Simulation summary

Formula & Space group & Functional & Remark & Result \\
\hline
K4Tl3MnO8 & C2/m & r²SCAN & - & shortest Mn–O distance 1.92 Å; shortest Tl–O distance 2.22 Å; shortest K–O distance 2.63 Å \\
Pd3Te4 & C2/m & r²SCAN & - & elastic stiffness constant C$_{44}$ 27.1 GPa; elastic stiffness constant C$_{55}$ 25.7 GPa; elastic stiffness constant C$_{66}$ 20.2 GPa; elastic stiffness constant C$_{15}$ -12.3 GPa; elastic stiffness constant C$_{25}$ -1.1 GPa; elastic stiffness constant C$_{35}$ -1.9 GPa \\
tetragonal Nb$_{2}$Zn & P4$_{2}$/mnm & r²SCAN & - & Fermi-level DOS projected onto Nb 4d orbitals (per eV per Nb atom) 1.00; Fermi-level DOS projected onto Zn 3d orbitals (per eV per Zn atom) 0.031 \\
Sr2SnO4 & P42/ncm & r²SCAN & - & mean atoms-in-molecules (AIM) charge on Sr 1.60 e; mean atoms-in-molecules (AIM) charge on Sn 2.55 e; mean atoms-in-molecules (AIM) charge on O -1.44 e \\
Gd6Mg23C & Fm-3m & r²SCAN & - & shear elastic modulus 26.7 GPa; Young's modulus of elasticity 66.1 GPa; Poisson ratio (ν) 0.24; ρ 3.47 g/cm3; inverse volume compressibility 42.1 GPa; universal anisotropy index A^U 0.75 \\
orthorhombic ordered Sr$_{0.5}$Ca$_{0.5}$Pt$_{5}$ & Pmmm & r²SCAN & - & D(E$_{F}$) 0.54 per eV per atom \\
rhombohedral ordered Ba$_{0.5}$Sr$_{0.5}$O & R$\bar{3}$m & r²SCAN & - & hole effective mass in the ab plane 1.9 m_0; hole eff. mass (c direction) 1.9 m_0 \\
tetragonal CaPd$_{2}$Ga$_{2}$ & I4/mmm & r²SCAN & - & interband part of Im ε(ω) at a photon energy of 3 eV 6.1; interband part of Im ε(ω) at a photon energy of 5 eV 6.3 \\
monoclinic PtC$_{10}$N$_{2}$H$_{10}$Cl$_{4}$ & C2/m & HSE & - & theoretical energy gap 2.0 eV \\
tetragonal Zr$_{5}$Co$_{2}$Ni & I4/mcm & r²SCAN & - & Fermi-level DOS projected onto Zr 4d orbitals (per eV per Zr atom) 1.07; Fermi-level DOS projected onto Co 3d orbitals (per eV per Co atom) 0.86; Fermi-level DOS projected onto Ni 3d orbitals (per eV per Ni atom) 0.64 \\
olivine-type Er$_{2}$ZnS$_{4}$ & - & r2SCAN shifted to the HSE06 gap & 4f levels left out & direct absorption onset at α = 1 μm⁻¹ 3.81 eV; theoretical absorption threshold measured from the band-gap energy 0.46 eV; direct absorption onset at α = 10 μm⁻¹ 4.25 eV; α at 589 nm (direct transitions only) 0.00 per μm; ideal PCE at 0.5 μm absorber thickness (direct transitions only) 0.6 % \\
AgNSc3 & I4/mcm & r²SCAN & - & reflectivity (450 nm) 39 %; reflectivity (550 nm) 42 %; reflectivity (633 nm) 40 %; reflectivity (650 nm) 40 % \\